Within PET-OMAD-S+D3(BJ) (machine-learned potential), ordered Ga0.75Al0.25N [P3m1, #156] (uniaxial strain ∥ [0001]: -0.75%) is found to have an E_strain of 0.654 meV/atom and a uniaxial normal stress (compression negative) of -2.566 GPa.